Calculated properties

| compound | case | functional | result |
|---|---|---|---|
| prereaction complex for gas-phase formation of Ga(CH3O)(CH3)2 and CH4 from Ga(CH3)3 and CH3OH by protonolysis | multiplicity = 1 | ωB97X-D3(BJ) | S − S(separated reactants) at 298 K and 1 bar -143.4 J/(mol K); sum of Hirshfeld atomic charges Σq over the fragment from reactant 1 -0.22 e |
| reactant complex of the gas-phase reaction CoCp(CO) + Si(CH3)(OSiH3)3 → Co(Si(OSiH3)3)(CH3)Cp(CO) | triplet; second reactant: a molecular model of a methyl; surface modeled: a low-k organosilicate | ωB97X-D3(BJ) | S − S(separated reactants) at 298 K and 1 bar -177.4 J/(mol K); Co–O distance for the extra bond between the two reactants 2.28 Å; MBO of the extra Co–O bond between the two reactants 0.14; sum of Hirshfeld atomic charges Σq over the fragment from reactant 1 -0.09 e; total spin population on the atoms of the first reactant 1.94 |
| reactant complex of the gas-phase reaction Ru(chd)(CO)2 + Si(OH)2(OSiH3)2 → RuH(OSi(OH)(OSiH3)2)(chd)(CO)2 | singlet; second reactant: a molecular model of a geminal silanol; surface modeled: silica; chd: 1,3-cyclohexadiene | ωB97X-D3(BJ) | S − S(separated reactants) at 298 K and 1 bar -217.1 J/(mol K); Ru–Si distance for the extra bond between the two reactants 2.39 Å; MBO of the extra Ru–Si bond between the two reactants 0.73; Ru–H distance for the extra bond between the two reactants 1.64 Å; MBO of the extra Ru–H bond between the two reactants 0.57; sum of Hirshfeld atomic charges Σq over the fragment from reactant 1 0.17 e |
| the product complex of the gas-phase ligand exchange Al(CH3)2Cl + BH3 → AlH(CH3)Cl + BH2CH3 | singlet | ωB97X-D3(BJ) | S − S(separated reactants) at 298 K and 1 bar -158.4 J/(mol K); Al–B distance for the extra bond between the two reactants 2.16 Å; MBO of the extra Al–B bond between the two reactants 0.37; Al–H distance for the extra bond between the two reactants 1.73 Å; MBO of the extra Al–H bond between the two reactants 0.45; sum of Hirshfeld atomic charges Σq over the fragment from reactant 1 0.13 e |